r2SCAN + T-matrix and Boltzmann transport run on 4H-SiC, Cr replacing Si, 4H, Si(h) site, neutral charge state, 2 unpaired electrons, defect concentration 1×10²⁰ cm⁻³, T = 300 K, RTA (remark: this method missed its lab check; leaves out scattering by the defect's spin or reorientation) finished: phonon frequency (below which 50% of the heat is carried) = 3.4 THz, phonon mean free path (below which 50% of the heat is carried) = 1200 nm
r2SCAN + T-matrix and Boltzmann transport run on wurtzite BeO, B replacing Be, +1 charge state, 1 × 10²⁰ defects per cm³, at 300 K within the relaxation time approximation, excluding scattering by free carriers (remark: this method missed its lab check on dopants that give free carriers; the defect's scattering is probably a little low) finished: phonon frequency (below which 50% of the heat is carried) = 8.8 THz, phonon mean free path (below which 50% of the heat is carried) = 70 nm
HSE06 (partly with r2SCAN force constants) + T-matrix and Boltzmann transport run on GaInZnO4 (R3m, rhombohedral), Li interstitial, ordered model, q = +1, n_def = 1×10²⁰ cm⁻³, T = 300 K, BTE-RTA without phonon-carrier scattering (remark: the same calculation in r2SCAN missed its lab check on dopants that give free carriers; the defect's scattering is probably a little low; the real, disordered material conducts heat much less well) finished: phonon frequency (below which 50% of the heat is carried) = 1.6 THz, phonon mean free path (below which 50% of the heat is carried) = 230 nm
PBEsol (partly with r2SCAN force constants) + T-matrix and Boltzmann transport run on GaSb, C replacing Ga, +1 charge state, 1 × 10²⁰ defects per cm³, at 300 K within the relaxation time approximation, excluding scattering by free carriers (remark: the same calculation in r2SCAN missed its lab check on dopants that give free carriers; the defect's scattering is probably a little low; the host's gap nearly or wholly closes in this functional; sensitive to a small gap between the defect's levels) finished: phonon frequency (below which 50% of the heat is carried) = 1.0 THz, phonon mean free path (below which 50% of the heat is carried) = 480 nm
HSE06 (partly with r2SCAN force constants) + T-matrix and Boltzmann transport run on Si, S substitutional, q = +1, S = 1/2, n_def = 1 × 10²⁰ cm⁻³, T = 300 K, RTA solution, no scattering by free electrons or holes (remark: the same calculation in r2SCAN missed its lab check on dopants that give free carriers; leaves out scattering by the defect's spin or reorientation; from a small supercell, whose images affect the defect strongly) finished: phonon frequency (below which 50% of the heat is carried) = 1.5 THz, phonon mean free path (below which 50% of the heat is carried) = 810 nm
PBEsol (partly with r2SCAN force constants) + T-matrix and Boltzmann transport run on monoclinic Ga2O3, Au replacing Ga, octahedrally coordinated Ga site, charge state +2, 1×10²⁰ defects per cm³, relaxation time approximation at 300 K, excluding scattering by free carriers (remark: the same calculation in r2SCAN missed its lab check on dopants that give free carriers; the defect's scattering is probably a little low) finished: phonon frequency (below which 50% of the heat is carried) = 2.1 THz, phonon mean free path (below which 50% of the heat is carried) = 71 nm
PBEsol (partly with r2SCAN force constants) + T-matrix and Boltzmann transport run on zinc-blende GeSi (F-43m), interstitial H, ordered model, charge -1, no free-carrier scattering, 1e20 defects/cm³, 300 K, relaxation-time approximation (remark: the same calculation in r2SCAN missed its lab check on dopants that give free carriers; from a small supercell, whose images affect the defect strongly; the real, disordered material conducts heat much less well) finished: phonon frequency (below which 50% of the heat is carried) = 1.6 THz, phonon mean free path (below which 50% of the heat is carried) = 880 nm
HSE06 (partly with r2SCAN force constants) + T-matrix and Boltzmann transport run on AlN, B interstitial, +1 charge state, 1 × 10²⁰ defects per cm³, at 300 K within the relaxation time approximation, excluding scattering by free carriers (remark: the same calculation in r2SCAN missed its lab check on dopants that give free carriers; the defect's scattering is probably a little low) finished: phonon frequency (below which 50% of the heat is carried) = 3.1 THz, phonon mean free path (below which 50% of the heat is carried) = 660 nm
r2SCAN + T-matrix and Boltzmann transport run on Ge, Se substitutional, q = +1, S = 1/2, n_def = 1 × 10²⁰ cm⁻³, T = 300 K, RTA solution, no scattering by free electrons or holes (remark: this method missed its lab check on dopants that give free carriers; leaves out scattering by the defect's spin or reorientation; sensitive to a small gap between the defect's levels) finished: phonon frequency (below which 50% of the heat is carried) = 1.1 THz, phonon mean free path (below which 50% of the heat is carried) = 520 nm
HSE06 (partly with r2SCAN force constants) + T-matrix and Boltzmann transport run on zinc-blende GaP (F-43m), As on Ga's site, charge +2, no free-carrier scattering, 1e20 defects/cm³, 300 K, relaxation-time approximation (remark: the same calculation in r2SCAN missed its lab check on dopants that give free carriers; the defect's scattering is probably a little low) finished: phonon frequency (below which 50% of the heat is carried) = 1.9 THz, phonon mean free path (below which 50% of the heat is carried) = 880 nm
PBEsol (partly with r2SCAN force constants) + T-matrix and Boltzmann transport run on bixbyite In2O3, Mo replacing In, indium site of C2 point symmetry, charge q = +3, scattering from mobile carriers omitted, [defect] = 1 × 10²⁶ m⁻³, temperature 300 K, relaxation-time approx. (remark: the same calculation in r2SCAN missed its lab check on dopants that give free carriers; the defect's scattering is probably a little low) finished: phonon frequency (below which 50% of the heat is carried) = 1.2 THz, phonon mean free path (below which 50% of the heat is carried) = 160 nm
HSE06 (partly with r2SCAN force constants) + T-matrix and Boltzmann transport run on GaAs, Ti replacing Ga, +1 charge state, 1 × 10²⁰ defects per cm³, at 300 K within the relaxation time approximation, excluding scattering by free carriers (remark: the same calculation in r2SCAN missed its lab check on dopants that give free carriers; the defect's scattering is probably a little low; from a small supercell, whose images affect the defect strongly) finished: phonon frequency (below which 50% of the heat is carried) = 1.6 THz, phonon mean free path (below which 50% of the heat is carried) = 160 nm